DFT results

Q: What does DFT-PBEsol give for MnP-type NiGe (uniaxial strain ε = -1.5% along [001])?
A: The calculated band gap Eg is 0.00 eV.

Task: estimate the WC result for WGe₂ (space group #180).
Answer: calculated band gap Eg 0.00 eV

Q: What does evGW@r²SCAN give for K₄Mg₂SnSi (space group #38)?
A: The calculated band gap Eg is 0.67 eV.

Task: estimate the DFT (r2SCAN) result for Mg2ZnAs2 (space group Ibam).
Answer: calculated band gap Eg 0.22 eV

Q: What does TASK give for Ba₂CoCuN₂ (space group #47)?
A: The calculated band gap Eg is 0.00 eV.

Q: What does DFT (r2SCAN) give for PtCu3 (space group Pm-3m) (-3% uniaxial strain along [110])?
A: The calculated band gap Eg is 0.00 eV.
As measured, unstrained PtCu3 (ordered L1_2, Pm-3m) has a band gap of 0 eV (metallic, no gap).

Task: estimate the DFT-PBEsol result for Ru₄Pd₄Ni (space group #139) (uniaxial strain ε = +3% along [001]).
Answer: calculated band gap Eg 0.00 eV

Task: estimate the DFT (r2SCAN) result for NpS (space group #225).
Answer: calculated band gap Eg 0.00 eV